HSE06 on r2SCAN geometries predicts that cadmium telluride in F$\bar{4}$3m (under uniaxial tension along [100], all other stress components relaxed) (remark: the same calculation in r2SCAN missed its lab check; a rough estimate, from a coarse k-mesh; in r2SCAN an instability sets in before the peak) has an ideal strength in tension, estimated at the strain where the r2SCAN stress peaks of 14.4 GPa.

transition-state theory on r2SCAN+rVV10 gives the reaction [C6H6N]* + Ru(EtCp)2 → EtCp* + [C6H6N]Ru(EtCp) (Ru(EtCp)2 = bis(ethylcyclopentadienyl)ruthenium) at a full inhibitor layer of aniline (bound by aniline + OH* → C6H6N* + H2O; 4.2 per nm²) on Cu$_{2}$O(100) with bridging OH at an areal density of 5.6/nm², standing in for copper's native oxide (10 Pa gas pressure, 1.43 nm² cell) (remark: not checked against measurements; a surface atom is drawn up, over an unknown barrier; from a constrained structure, not a true saddle; the final products' energy is unknown; with estimated vibrations) a lg(r$_{net}$ / s⁻¹) per site, competing pathways excluded, T = 150 °C of -57.0, a lg(r$_{net}$ / s⁻¹) per site, competing pathways excluded, T = 250 °C of -46.2 and a lg(r$_{net}$ / s⁻¹) per site, competing pathways excluded, T = 350 °C of -38.8.

r2SCAN predicts that the O-site N dopant in amorphous InGaZnO (In/Ga/Zn = 3/1/2) (O site coordinated by one Ga (1.88 Å), one Zn (1.98 Å) and two In (2.11, 2.27 Å) in the pristine host) (remark: a learned potential made the glass; not checked against measurements, and a related check on crystals missed; a single hole may be bound too weakly; one site in one model; may include the glass's own relaxation; a lower form of another sort isn't counted) has an effective two-electron correlation energy (U_eff) of -0.57 eV.

LDA predicts that BaSnO$_{3}$ in its perovskite form (sp. gr. I4/mcm, zero applied stress, pseudo-cubic basis with c ≥ b ≥ a) (remark: the same calculation in PBEsol on the r2SCAN+rVV10 structure missed its lab check; its symmetry isn't settled) has an electronic contribution to the permittivity along a of 4.78, a relative permittivity at optical frequencies for E ∥ b of 4.78 and an ε$_{∞}$ (E ∥ c) of 4.78.